Simulation summary

## PbCl2-type SrF2 (010) surface, 7.5 Å film
HSE06@PBE results
electron affinity: 0.95 eV

## rock-salt SrO (Fm-3m), (001) surface, 7.7 Å film
HSE06@PBE results
electron affinity: 1.09 eV
measured: SrO (Fm-3m): electron affinity 1 eV